Simulation summary

[DFT-r2SCAN] AuIn2Ti3 (space group #123), -1.5% (001) biaxial strain: volume = 18 Å³/atom
[DFT-PBEsol] PdCu2Ag (space group P4/mmm): volume = 13 Å³/atom